DFT results

CeAsS [P4/nmm], (100) surface, 3.9 Å film by r2SCAN => work function φ 4.6 eV
B2 TiCo, (110) face, 8.4 Å thin film by PBE => work function φ 4.1 eV
TiNbC [P3m1, no. 156], (11$\bar{2}$0) face, 7.7 Å thin film by PBEsol => work function φ 3.3 eV
B2 MgAg, (110) face, 13.9 Å thin film by PBE => work function φ 4.1 eV
Ta$_2$Ga$_3$, thin film exposing the (100) face, around 10 Å thick, {310} surface in the parent cubic setting, substitutional Al on the outermost Ga sites by PBE => work function φ 4.1 eV
rock-salt InN [Fm$\bar{3}$m, no. 225], (001) face, 7.0 Å thin film by PBEsol => work function φ 4.3 eV
ZrTa$_4$C$_5$ [Immm, no. 71], (010) face, 6.8 Å thin film by PBE => work function φ 3.4 eV [expt.: Ta0.8Zr0.2C (alloy): work function = 4.01 eV (polycrystal, 1800 K, effective work function for A = 120 A/cm2/K2, vacuum hot-pressed, thermionic emission)]
WGeSi [Cmcm, no. 63], (010) face, 4.0 Å thin film by r2SCAN => work function φ 4.5 eV
Hf$_2$TiMoC$_4$ [C2/m, no. 12], (010) face, 7.9 Å thin film by PBEsol => work function φ 3.6 eV
ZrSnS$_2$Se$_2$ [Pm, no. 6], two-dimensional structure, 3L by rVV10 (remark: doubtful) => work function φ 6.1 eV
IrAsI [P3m1], sheet, 3 layers by PBE (remark: doubtful) => work function φ 4.4 eV
PbLi$_2$Sn [Fm$\bar{3}$m, no. 225], (110) face, 7.4 Å thin film by HSE06 => work function φ 4.2 eV
ordered ZrSi$_{0.5}$Ge$_{0.5}$ [P2$_1$/m, no. 11], (010) face, 5.8 Å thin film by r2SCAN => work function φ 3.7 eV
HfC, (001) film, about 9 Å thick, with Ta for the outermost Hf by PBEsol (remark: doubtful) => work function φ 3.9 eV
Fe2Ni [P-3m1], (10-11) surface, 9.9 Å film by PBE => work function φ 4.6 eV
NbVC [P3m1, no. 156], (11$\bar{2}$0) face, 6.1 Å thin film by PBE => work function φ 3.4 eV